Computed values

r2SCAN meta-GGA predicts that tetragonal Co4Rh (I4/m, tetragonal) (-1% biaxial strain parallel to (001)) has a volume of 11.6 A^3/atom.
HISS+SOC gives rhombohedral Zr3TiSe8 (R-3m, rhombohedral) a theoretical E_g (direct) of 0.708 eV.
DFT (PBEsol) gives Ba2In3Ge (R-3m) (remark: without LO-TO splitting) a maximum zone-center phonon frequency (no LO-TO splitting) of 161 1/cm.
r2SCAN meta-GGA predicts that trigonal Mg2CdZn3Te6 (P3m1, trigonal) (+2.4% biaxial strain parallel to (0001), zero out-of-plane strain) has a min. optical phonon freq. at Γ (imag. as negative) of 22.89 1/cm, an ε_∞ (isotropic average) of 6.786 and a mean long-wavelength refractive index of 2.605.
TASK gives monoclinic Sr2CaB2O6 (C2/m, monoclinic) a m_e* of 0.72 m0.
HSEsol predicts that trigonal Pt3Se4Te2 (P3m1, trigonal) (ε_[11-20] = +0.8%, uniaxial) has a mean density of states in a window of roughly ±0.2 eV centred on E_F of 0.228 states/eV per atom.
r²SCAN+D3(BJ) gives trigonal TiPtS2Se2 (P-3m1, trigonal) (external pressure of 4.5 GPa) an a-axis lattice constant of 3.503 angstrom, a c-axis length of 10.43 angstrom, a theoretical density of 6.966 g/cm^3, a nearest-neighbor distance averaged over all atoms of 2.446 angstrom, a minimum first-shell distance around Se of 2.525 angstrom and a longest Se bond length in the first coordination shell of 2.525 angstrom.
DFT (PBEsol) gives orthorhombic Mo2TaNbC4 (Pmm2, orthorhombic) a mean density of states in a window of roughly ±0.2 eV centred on E_F of 0.442 states/eV per atom, a VRH shear modulus G of 166.8 GPa, an aggregate Young's modulus Y (VRH) of 430.7 GPa, a polycrystalline Poisson's ratio ν (Hill average) of 0.291, a longitudinal wave speed c_L in a polycrystal of 7.490 km s⁻¹ and a v_t (polycrystal) of 4.065 km s⁻¹.
DFT (PBEsol) gives trigonal CaCu2AgZn2 (P-3m1, trigonal) a min. optical phonon freq. at Γ (imag. as negative) of 87.70 1/cm.
SCAN gives CrHfAs2 (P-3m1) (remark: doubtful: it includes the strain energy of another functional's geometry) an E_form of -0.78 eV atom⁻¹.
WC gives rhombohedral Zr2GaP (R-3m, rhombohedral) a mean density of states in a window of roughly ±0.2 eV centred on E_F of 0.322 states/eV per atom and a ⟨v_F⟩ of 3.522 10⁵ m/s.
DFT (PBEsol) predicts that NaMgPO4 (I-4) (at 20 GPa) has a theoretical E_g (direct) of 6.329 eV.